formula & symmetry & case & method & remark & result \\
\hline
Mo1 Rb2 S4 & Pnma & (100)-oriented surface, RbS2 termination above S, a half-occupied layer of Mo and Rb & r2SCAN+rVV10 & - & E − E$_{VBM}$ of occupied surface states 0.42 eV; mean tensile surface stress (τ$_{11}$ + τ$_{22}$)/2 0.1 N/m \\
ZnAlAsS & R3m & Al on Zn's site, in the growth that favours it most & r2SCAN with HSE06 band edges & - & energy of formation for net charge +1 with the electron chemical potential at the VBM -0.81 eV; energy of formation for net charge 0 with the electron chemical potential at the VBM 1.43 eV; energy of formation for net charge -1 with the electron chemical potential at the VBM 4.01 eV \\
cubic SiSr$_{2}$ & - & (110) surface, half a layer of SiSr2 termination above SiSr2, from the bulk band edges & r²SCAN & - & electron affinity (EA) 2.5 eV \\
Ca3AsN & Pnma & N vacancy & r2SCAN with HSE06 band edges & further charges may be stable & spectral width of the emission at room temperature (h⁺ capture, initial q = +1) 0.37 eV \\